{"formula": "MnTi3", "sg": "No. 123", "xc": "DFT-r2SCAN", "electrons per atom (filled shells, Ti 3d)": 3.0, "band centre from the Fermi level (filled shells, Ti 3d) [eV]": -1.36, "electrons per atom (filled shells, Mn 3d)": 6.1, "band centre from the Fermi level (filled shells, Mn 3d) [eV]": -1.39}
{"formula": "Sc10Ge6C", "sg": "No. 162", "xc": "DFT-r2SCAN", "permittivity at 633 nm (ε1)": 6.0, "permittivity at 633 nm (ε2)": 16}
{"formula": "Hf3Pd12In", "sg": "P4/mmm", "xc": "DFT-r2SCAN", "nearest neighbours (Hf–Pd) [Å]": 2.75, "nearest neighbours (Pd–Pd) [Å]": 2.80, "nearest neighbours (Pd–In) [Å]": 2.82}
{"formula": "IrTa(PO4)3", "sg": "P1", "xc": "DFT-r2SCAN", "electrons per atom (filled shells, Ir 5d)": 6.6, "band centre from the valence band top (filled shells, Ir 5d) [eV]": -3.32, "electrons per atom (filled shells, Ta 5d)": 2.3, "band centre from the valence band top (filled shells, Ta 5d) [eV]": -6.32, "electrons per atom (filled shells, P 3p)": 1.0, "band centre from the valence band top (filled shells, P 3p) [eV]": -6.90}